Calculated properties

## Ti₂TaFe [I4/mmm, tetragonal]
MS-PBEl results
theoretical E_gap: 0.00 eV

## Fe3Co2Ni [P3m1]
r2SCAN results
remark: not the ground state
net spin moment: 2.15 μB per atom

## PtS2, Fe substituting for Pt in a sheet, 25% Fe
PBEsol+U results
theoretical ε(lowest unoccupied) − ε(highest occupied): 0.000 eV

## CrRu₃ [P6̄m2, hexagonal], (112̄0) slab, 4.0-Å-thick slab
r2SCAN+rVV10 results
surface energy γ: 3.41 J/m²

## V4Ru4Ni5 [I4/m]
PET-OMat-S (machine-learned potential) results
formation energy: -0.14 eV atom⁻¹

## Bi3InS6 [Cm]
r2SCAN+D3(BJ) results
theoretical width of the largest electronic gap close to E_F: 1.201 eV
theoretical ε(lowest unoccupied) − ε(highest occupied): 1.201 eV

## InGa₂S₂Se [Cm, monoclinic]
r2SCAN+D3(BJ) results
mass density: 4.449 g/cm³
average nearest-neighbor distance ⟨d_NN⟩: 2.400 Å
a: 17.01 Å
unit-cell parameter b: 3.709 Å
c: 9.707 Å
β (conventional cell): 104.4 deg

## CrWN2 [Cm], Ti substituting for W, 1 in 8
r2SCAN results
remark: doubtful: it includes the strain energy of another functional's geometry
energy of substitution: -3.83 eV

## InGa₃PSb₃ [Amm2, orthorhombic]
HSE06 results
volume per atom: 28.0 Å³ per atom

## 2H-tin disulfide, two-dimensional crystal, 1 monolayer
r2SCAN+rVV10 results
m_e*: 0.37 mₑ

## ScGeTe₃ [P2₁/m, monoclinic]
TM results
electronic density of states near the Fermi level (within about 0.2 eV): 0.409 states/eV per atom

## Nb6ON5 [I4/mmm]
r2SCAN results
volume per atom: 12.7 Å³ per atom

## W₅Cr [C2/m, monoclinic], (100) slab, 9.3-Å-thick slab
r2SCAN results
surface energy γ: 3.98 J/m²

## IrCo₃Te₈ [C2/m, monoclinic]
HSE06 results
remark: doubtful: it includes the strain energy of another functional's geometry
formation energy: -0.23 eV atom⁻¹

## BaPt [P63/mmc], (11-20) surface, 12.5 Å film
SCAN+rVV10 results
electron work function: 2.58 eV

## MgRhCo₂C [P4/mmm, tetragonal], C_Co (q = 0), 30-atom supercell, referenced to the pure elements
PBEsol results
formation energy: 2.79 eV

## InGa₄P₄As [Cm, monoclinic], (010) slab, 7.9-Å-thick slab
LDA results
theoretical E_gap: 1.16 eV

## Cs4RuO4 [C2/m], (010) surface, 13.2 Å film
PBEsol results
EA: 2.74 eV

## Ti3Al7 [C2/m], (110) surface, 7.5 Å film
r2SCAN results
surface energy γ: 1.85 J/m²

## CaTa₂O₆ (calcium metatantalate) [C2/m, monoclinic], V_Ta (q = 0), 36 atoms per supercell
r2SCAN results
theoretical width of the largest electronic gap close to E_F: 3.226 eV
theoretical ε(lowest unoccupied) − ε(highest occupied): 0.524 eV
experimental value: undoped CaTa2O6 (phase not stated): band gap = 4.0 eV

## Sr₃Al₂Ge₄ [C2/m, monoclinic]
PBEsol results
formation energy: -0.54 eV atom⁻¹

## NbNi₃ [Fmmm, orthorhombic]
PBEsol results
electronic density of states near the Fermi level (within about 0.4 eV): 0.516 states/eV per atom

## Ti4CP2N [P-3m1], (11-20) surface, 7.8 Å film
LDA results
electron work function: 4.09 eV

## BiSbTe₂O₇ [C2, monoclinic]
PBEsol results
remark: doubtful
orientationally averaged effective hole mass (harmonic average): 1.770 mₑ